With MACE-MPA-0 (machine-learned potential), we obtain for ordered CaHg0.5Zn1.5O3 [P3m1] a bulk modulus B of 90 GPa.
With PET-MAD-S 1.6 (machine-learned potential), we obtain for MgGa2Se4 [I-42m] a bulk modulus B of 40 GPa.
With DFT (PBEsol), we obtain for Ni10SnSb [C2/m] a bulk modulus B of 204 GPa.
With PET-OMat-S (machine-learned potential), we obtain for YPtAg [Cmcm] a bulk modulus B of 99 GPa.
With MACE-MPA-0 (machine-learned potential), we obtain for Ba2TaSnO6 [P4/mmm] a bulk modulus B of 99 GPa.
With DFT (PBEsol), we obtain for LiInAs [P-3m1] a bulk modulus B of 44 GPa.
With SevenNet-0 (machine-learned potential), we obtain for MgHfNi2 [Fm-3m] a bulk modulus B of 144 GPa.
Calculations on Ti2TaNbGe4As4 [I4mm] with PET-MAD-S 1.6 (machine-learned potential) yield a bulk modulus B of 114 GPa.
With PET-OMAD-S (machine-learned potential), we obtain for LaAlGe [I4_1md] a bulk modulus B of 73 GPa.
With PET-OMat-S (machine-learned potential), we obtain for ZrRuNiZn [Pmmm] a bulk modulus B of 163 GPa.
Calculations on TiNb3 [Fm-3m] with DFT (PBEsol) yield a bulk modulus B of 164 GPa.
Calculations on NaZr2SbTe2 [R-3m] with MACE-MPA-0 (machine-learned potential) yield a bulk modulus B of 41 GPa.